Calculated properties

| Formula | Symmetry | Theory | Result |
|---|---|---|---|
| CsAsS₃ | No. 64 | r2SCAN+rVV10 | particle elongation (Gibbs–Wulff construction) 1.06; flatness of the equilibrium crystal shape 1.28; percentage of total facet area from the dominant form in the equilibrium morphology 40 %; average surface energy of the equilibrium crystal shape 0.18 J/m²; E_f of a 5 nm nanoparticle -0.615 eV atom⁻¹ |
| K₃Ta₂As₄O₁₂Cl | No. 147 | r²SCAN | bulk modulus K 25 GPa |
| SiSbH | No. 164 | r2SCAN+D4 | bulk modulus K 22 GPa |
| SrCaNd₂Ga₂O₈ | No. 4 | r²SCAN | energy of the lowest opposite-spin conduction state above the conduction band minimum 0.00 eV; interband spacing to the next-higher band at the electron band edge 0.12 eV; minimum splitting between the top two valence bands near the VBM 0.00 eV; hole effective mass in the lightest direction 1.58 m_e; highest hole effective mass in any crystal direction 21.25 m_e; depth of the highest opposite-spin valence state below the valence band maximum 0.00 eV |
| YCo₃Ga₂ | No. 65 | r²SCAN | bulk modulus K 118 GPa |
| Ni₃IrPt₆B | No. 63 | r²SCAN | formation energy -0.05 eV atom⁻¹ |
| Al₂GeS₂ | No. 164 | r2SCAN+D4 | volumetric mass density 2.86 g/cc; ΔE vs. competing phases 85 meV atom⁻¹ |
| BeCo₃₅O₃₆ | No. 6 | r2SCAN+U | shear modulus G 36 GPa; elastic modulus 101 GPa |
| YCo₂Al₃Si₂O₁₂ | No. 142 | r2SCAN+U | largest site-resolved magnetic moment 2.69 Bohr magnetons; magnetisation μ0M 0.00 T; energy of the lowest non-ferromagnetic order relative to the ferromagnetic state -1 meV per magnetic atom |
| YGaN | No. 129 | r²SCAN | average volume per atom 15.3 Å3/atom |
| ZrV₁₇B₃₆ | No. 191 | GGA-PBEsol | shear modulus G 251 GPa; elastic modulus 587 GPa |
| Co₂CuIn₇ | No. 139 | r2SCAN+rVV10 | average volume per atom 19.7 Å3/atom |
| ScHf₁₁N₁₆ | No. 3 | r2SCANh | calculated energy gap including spin-orbit interaction 2.03 eV; volumetric mass density 12.31 g/cc; ΔE vs. competing phases 134 meV atom⁻¹ |
| Zn2Sc3In5Sn2O18 | P-1 | r²SCAN | formation energy -2.27 eV atom⁻¹ |
| CsKBaO₂ | No. 19 | HSE06+D3 | calculated direct band gap 2.89 eV; calculated energy gap including spin-orbit interaction 2.88 eV; volumetric mass density 4.64 g/cc; ΔE vs. competing phases 43 meV atom⁻¹ |
| Y₈(CN₂)₃N₆ | No. 162 | HSEsol | formation energy -1.35 eV atom⁻¹ |
| LiNiAlBr₆ | No. 146 | HSE | calculated band gap Eg 3.78 eV |
| Sr₁₆AuHf₁₅O₄₈ | No. 2 | r²SCAN | volumetric mass density 7.68 g/cc; ΔE vs. competing phases 19 meV atom⁻¹; cohesive energy Ec 6.80 eV atom⁻¹ |
| SiS₂ (silicon disulfide) | No. 43 | r2SCAN+rVV10 | shear modulus G 17 GPa; elastic modulus 41 GPa |
| Dy5Al3O12 | Ia-3d | r²SCAN | bulk modulus K 164 GPa |
| (100) WSi surface | No. 198 | r²SCAN | WF 4.35 eV |
| (111̄) MgHf₄N₂S₄ surface | No. 10 | r²SCAN | surface energy 0.95 J/m² |
| Ca₂PtTiO₆ | No. 14 | HSE | calculated direct band gap 2.74 eV; calculated energy gap including spin-orbit interaction 2.61 eV |
| Mo8GeSi15 | P4mm | r²SCAN | volumetric mass density 6.48 g/cc; ΔE vs. competing phases 10 meV atom⁻¹; cohesive energy Ec 5.40 eV atom⁻¹; Fermi-level density of states 0.07 per eV per atom |